Simulation summary

Calculations on a neutral Ga interstitial in GaBP2 (space group Pmc21) (32-atom cell) with r²SCAN+D3(BJ)-ATM yield a M_tot per cell of 1 μ_B and a largest atomic spin magnetic moment of 0.096 μ_B.

With vdW-DF-cx, we obtain for a Cu dopant on a Cd site (CuCd) (site 2 of 2) in MgHgCdTe3 (space group #156) (x_Cu = 16.7%) (remark: doubtful) a M_tot per cell of 0.295 μ_B and a largest atomic spin magnetic moment of 0.060 μ_B.

With DFT-PBEsol, we obtain for neutral O at an interstitial site (O_i) in CsAgZrF6 (space group #149) (27-atom host supercell) a M_tot per cell of 2 μ_B and a largest atomic spin magnetic moment of 0.913 μ_B.

Calculations on a Sb dopant on a Zn site (SbZn) in Zn2Ti3O8 (space group #12) (1 out of 4) with r²SCAN+D3(BJ)-ATM yield a M_tot per cell of 1 μ_B and a largest atomic spin magnetic moment of 0.349 μ_B.